First-principles data

We ran r2SCAN+rVV10 on a surface Si atom (bonded to 3 O, and to F of the adsorbate; 1.3 Å below the adsorbate-free surface's top heavy atom; one of 2 alike) beside reacted ClF3 (split into ClFO (with O from the slab, with no bond to the surface) and 2 × F (on Si)) on dehydrated amorphous SiO2 with strained, exposed Si sites and 1.4 free OH/nm² (areal coverage of 0.69 per square nanometer) (remark: one small patch, and a learned potential made the glass; the surface is metastable, as it has a lower form; other products may be lower) and found that its minimum bond distance r_min(Si–O) is 1.62 Å, its length of the longest silicon–oxygen bond is 1.65 Å and its d(Si–F_ads) is 1.57 Å.